First-principles data

PET-MAD-S 1.6 (machine-learned potential) run on hexagonal GeSi3 in No. 187, lattice parameters set to SnSi3 values finished: lowest optical phonon at the zone centre (negative if imaginary) = 75.06 cm⁻¹
LDA run on hexagonal KLiSe in No. 187, lattice parameters set to KLiS values finished: calculated band gap = 2.16 eV
PET-OMat-S (machine-learned potential) run on tetragonal La2Mn2O3Te2 in No. 139, lattice parameters set to La2Mn2O3Se2 values finished: lowest optical phonon at the zone centre (negative if imaginary) = 49.37 cm⁻¹
EAM (force field) run on hexagonal CoAl3 in No. 194 finished: volume = 16.4 Å³ per atom
PET-OMat-S (machine-learned potential) run on tetragonal Ga4NSbPAs in No. 82 finished: bulk modulus = 74 GPa
r²SCAN run on triclinic In6AsP3Sb2 in No. 1 finished: formation energy = -0.31 eV per atom
optB86b-vdW run on cubic GaAl3As4 in No. 215, -1.5% (001) biaxial strain finished: calculated band gap = 1.08 eV [experiment: unstrained Ga0.25Al0.75As (alloy, F-43m): band gap = 2.0 eV (300 K, indirect, Schottky barrier photoresponse)]
vdW-DF-cx run on cubic Nb3WO8 in No. 221, uniaxially strained by +2.4% along [111] finished: density of states within about 0.4 eV of the Fermi level = 1.064 states/eV per atom, energy relative to the unstrained cell = 2.343 meV/atom, uniaxial stress, positive in tension = 3.839 GPa
r²SCAN run on rhombohedral HgCd3S3Se in No. 160 finished: formation energy = -0.66 eV per atom
PET-OMat-S (machine-learned potential) run on orthorhombic Ta4Pd5Pt in No. 65 finished: volume = 16.2 Å³ per atom
RPA@r²SCAN run on tetragonal Cu2AgZn in No. 123 finished: formation energy = -0.02 eV per atom
HSE06+D3(BJ) run on HfVS2Se2 in P2/m finished: net magnetic moment = 0.17 μB per atom
r²SCAN run on monoclinic RuIrCuAl3 in No. 10 finished: volume = 16.2 Å³ per atom
MACE-MPA-0 (machine-learned potential) run on scheelite-type CaMoO4 in I41/a, -1% biaxial strain in the (001) plane finished: energy relative to the unstrained cell = 1.275 meV/atom, mean in-plane stress, positive in tension = -1.509 GPa
PET-OMAD-S (machine-learned potential) run on monoclinic Mg2HfO4 in No. 12 finished: volume = 12.7 Å³ per atom
HSE06 run on ZrWSn2Se8 in C2/m finished: volume = 26.7 Å³ per atom
rev-vdW-DF2 run on tetragonal Ca2AuAg in No. 123 finished: lowest optical phonon at the zone centre (negative if imaginary) = 44.26 cm⁻¹
r²SCAN run on orthorhombic TiMoGe2Si2 in No. 38, uniaxially strained by +2% along [001] finished: lattice constant a = 4.597 Å, lattice constant b = 4.626 Å, lattice constant c = 8.294 Å, density = 6.501 g/cm³, mean distance to the nearest neighbour = 2.666 Å, shortest distance from Si to its first shell of neighbours = 2.661 Å
PBEsol+SOC run on tetragonal MnRu in No. 123 finished: density of states within about 0.4 eV of the Fermi level = 1.153 states/eV per atom, largest spin moment on one atom = 1.630 μB, largest orbital moment on one atom, in size = 0.012 μB
r²SCAN run on Fr2PIBr4 in I4mm finished: lattice constant a = 8.266 Å, lattice constant c = 10.03 Å, density = 4.476 g/cm³, mean distance to the nearest neighbour = 2.891 Å
GW (G0W0 from r²SCAN) run on Cs2LiYBr6 in Fm-3m finished: calculated smallest direct gap = 6.845 eV [experiment: band gap = 5.7 eV]
HSE06 run on cubic AuNi in No. 221 finished: volume = 13.9 Å³ per atom
SOGGA run on tetragonal V5RhSi2 in No. 115, lattice parameters set to V5RhGa2 values finished: calculated band gap = 0.00 eV
LAK run on tetragonal MnSe in No. 119 finished: net magnetic moment = 0.00 μB per atom
r²SCAN run on LaRu2Al2 in I4/mmm finished: density of states within about 0.2 eV of the Fermi level = 0.513 states/eV per atom, Drude plasma energy (mean over directions) = 3.803 eV, Drude plasma energy (in the basal plane) = 3.172 eV, Drude plasma energy (along c) = 4.824 eV, resistivity times mean free path, ρλ (mean over directions) = 15.76 10⁻¹⁶ Ω m², resistivity times mean free path, ρλ (in the basal plane) = 22.27 10⁻¹⁶ Ω m²
PBEsol+SOC run on Eu2FeH6 in Fm-3m, +0.5% biaxial strain in the (001) plane finished: net magnetic moment = 1.55 μB per atom
vdW-DF2 run on orthorhombic La2ZrScGe2 in No. 71, external pressure of 8 GPa finished: density of states within about 0.2 eV of the Fermi level = 1.230 states/eV per atom
PBEsol run on rhombohedral Ag2SrGeCl6 in No. 146 finished: lowest optical phonon at the zone centre (negative if imaginary) = 39.77 cm⁻¹, mean electronic relative permittivity = 4.160, long-wavelength refractive index (mean over directions) = 2.039, birefringence (extraordinary less ordinary index) = -0.028
PET-OMat-S (machine-learned potential) run on orthorhombic CrNb2CN2 in No. 71 finished: bulk modulus = 240 GPa
HISS run on Na2SnGeCl6 in R3 finished: calculated band gap = 5.09 eV
HSE06 run on tetragonal Hf4Cr in No. 87 finished: bulk modulus = 112 GPa
PBEsol run on Ta5Pt in C2/m, -0.75% biaxial strain in the (100) plane (remark: without LO-TO splitting) finished: highest zone-center phonon frequency = 189 cm⁻¹